DFT results

TaW2MoS8 [Pmm2], +2.25% shear strain between [100] and [001] by r2SCAN+D3(BJ) → mean distance to the closest neighbouring atom 2.405 angstrom, shortest Ta nearest-neighbour distance 2.424 angstrom, longest Ta–neighbour distance in the first coordination sphere 2.450 angstrom
PbZnTe2 [P-4m2], on the lattice of HgZnTe2 by DFT-PBE → mean distance to the closest neighbouring atom 2.693 angstrom, mean distance between the lead site and the 4 closest atoms 3.000 angstrom
Ba2Hf2P3Cl3 [P-6m2], -4.5% biaxial strain in the (0001) plane by PET-OMAD-S (machine-learned potential) → volume per atom 22.2 A^3/atom
In3B5N8 [P3m1] by r2SCAN+D3(BJ)-ATM+SOC → density of states within about 0.4 eV of the Fermi energy 0.238 states/eV per atom
ordered GeTe0.5Se0.5, isolated sheet, +1% uniaxial strain along a shortest lattice vector by rSCAN (remark: doubtful) → electron affinity χ 3.66 eV
ordered Mg0.8Zn0.2O [R-3m], -0.5% uniaxial strain along [0001] by rigid-ion Morse (force field) → strain-induced change in total energy 0.189 meV per atom, tension-positive uniaxial stress -1.314 GPa
FeCo2Ni3 [C2/m] by DFT-PBEsol → ΔEf -0.02 eV per atom
TiNbSi4 [Amm2] by PET-OMat-S (machine-learned potential) → ΔEf -0.50 eV per atom